| Crystal | System | Method | Remark | Hf 4f7/2 XPS binding energy referred to the vacuum level of the surface before adsorption and calibrated to a single measured peak [eV] |
|---|---|---|---|---|
| bare, unpassivated (-111) surface of the monoclinic polymorph of HfO2 | surface Hf atom (bonded to 6 O, and to Cl of the adsorbate; 1.4 Å below the adsorbate-free surface's top heavy atom; one of 4 alike) beside intact adsorbed HfCl4, adsorbate coverage of 0.76 per nm² | r²SCAN ΔSCF on r²SCAN+rVV10 geometries | its lab check passed, but had no case like this; partly dissociated, with a bond stretched by over 18%; its calibration, in a metal, may not carry over; less sure for a transition metal in a compound | 21.60 |